Computed values

## CF₃C(O)₂CHC(CF₃)O on Cu(111)
rev-vdW-DF2 results
net Bader charge of the adsorbate: -1.86 e
ΔWF on adsorption, 1.41 nm² per adsorbate: 0.45 eV
highest harmonic wavenumber of the adsorbate: 3129 cm^-1